Computed values

According to LC-ωPBE-D3(BJ)/SMD//B3LYP-D4, the aqueous reaction H2O2 + Ga(OH)2(NHGaF2(H2O))(H2O) → GaF2(OOH)(H2O) + Ga(OH)2(NH2)(H2O) (undissociated molecules at 1 mol/L in pure water, no explicit solvent) (remark: checked against only a few measurements) has a ΔG at 25 °C of 18.4 kJ/mol.